First-principles data

Compound & Symmetry & System & Functional & Remark & Electronic density of states near the Fermi level (within about 0.4 eV) [states/eV per atom] \\
\hline
SnSi2Ge3 & P3m1, No. 156 & substitutional P impurity at the Ge site (P_Ge) (next to 3 Si and 1 Sn), doped with 16.7% phosphorus & DFT (PBE) & doubtful: the average over energy may be far from the value at the Fermi level itself, and can even change the other way & 0.171 \\